Simulation summary

anti-CdI2-type Ti2O | r2SCAN | net magnetic moment μ: 0.00 μ_B/atom
BaSiP2 (I-42d) | r2SCAN | net magnetic moment μ: 0.00 μ_B/atom
Pb31TeSe32 (P1, triclinic) | HSEsol | net magnetic moment μ: 0.00 μ_B/atom
InGa3Se5 (P3m1, trigonal) | r2SCAN+rVV10 | net magnetic moment μ: 0.00 μ_B/atom
Tb7Cu3Te12 (P1, triclinic) | r2SCAN+rVV10 (remark: 4f moments left out) | net magnetic moment μ: 0.00 μ_B/atom
Tl2Hf7N6 (R-3m) | r2SCAN | net magnetic moment μ: 0.00 μ_B/atom
Ca7Ta8O27 (R3m) | HSE06 | net magnetic moment μ: 0.00 μ_B/atom
Co3BeSi2 (P212121, orthorhombic) | r2SCAN | net magnetic moment μ: 0.29 μ_B/atom
Y4BiTa11O36 (P-1) | r2SCANh | net magnetic moment μ: 0.00 μ_B/atom
Ta4WNi15 (I4/m, tetragonal) | r2SCAN | net magnetic moment μ: 0.00 μ_B/atom
Ba7H12F2 (P-6) | r2SCAN | net magnetic moment μ: 0.00 μ_B/atom
ErCuO2 (I41/amd, tetragonal) | HSE06 (remark: 4f moments left out) | net magnetic moment μ: 0.00 μ_B/atom
Y3Cu2Al9 (Immm, orthorhombic) | r2SCAN | net magnetic moment μ: 0.00 μ_B/atom
Co3Rh4Ge (I4/mmm, tetragonal) | r2SCAN | net magnetic moment μ: 1.16 μ_B/atom
K2Ag8MnAl5F28 (P2, monoclinic) | r2SCAN+rVV10 (remark: the magnetic order is undecided) | net magnetic moment μ: 0.09 μ_B/atom
CuGa2AsTe2 (I-4m2, tetragonal) | r2SCAN+rVV10 | net magnetic moment μ: 0.00 μ_B/atom